Simulation summary

With HSE06, we obtain for the (11-20) surface plane of scandium indium selenide ScInSe2 (R-3m) (3.9 Å thick layer) a computed smallest direct gap of 2.634 eV.
Calculations on the (100) surface of NbVO5 (P4/nmm) (13.5 Å film) with HSE06 yield a computed smallest direct gap of 3.456 eV.
Calculations on LiF2H (R-3m) with HSE06 yield a computed smallest direct gap of 10.61 eV.
With PBEsol, we obtain for the (11-20) surface of ScTlGeBr6 (P312) (14.0 Å film) a computed smallest direct gap of 2.649 eV.
With LDA, we obtain for KLi2AsBr6 (R-3) a computed smallest direct gap of 3.207 eV.
Calculations on the (100) surface plane of ordered TlBr0.8I0.2 (C2/m) (13.5 Å thick layer) with HSE06 yield a computed smallest direct gap of 3.226 eV.
With r2SCAN+SOC, we obtain for the (010) surface plane of cesium zinc arsenide CsZnAs (C2/m) (6.3 Å thick layer) a computed smallest direct gap of 1.053 eV.
With HSE06, we obtain for the (110) surface of YScIn2N4 (P4mm) (4.7 Å film) a computed smallest direct gap of 1.661 eV.
Calculations on the (110) surface plane of TlPS3 (Immm) (15.4 Å thick layer) with HISS (remark: doubtful: the k-points may have missed a band edge, or a crossing of bands) yield a computed smallest direct gap of 3.418 eV.
Calculations on the (100) surface plane of Ag2SiSe3 (Cmc21) (18.0 Å thick layer) with r2SCAN yield a computed smallest direct gap of 1.427 eV.
With HSE06, we obtain for the (010) surface plane of SrTa2O6 (strontium metatantalate) (C2/m) (7.7 Å thick layer) a computed smallest direct gap of 5.329 eV. In experiments on bulk SrTa2O6 (orthorhombic, Pnma), the band gap is 4.4 eV.
With vdW-DF2, we obtain for the (010) surface plane of Ag2GeS2Te (Imm2) (5.9 Å thick layer) a computed smallest direct gap of 0.341 eV.